Computed values

Calculations on YReO$_4$ (Cmcm) with DFT-r2SCAN (remark: the magnetic order is undecided) yield a net magnetization of 0.00 μ_B/atom.
Calculations on K$_4$ZnF$_6$ (R$\bar{3}$c) with DFT-r2SCAN yield a net magnetization of 0.00 μ_B/atom.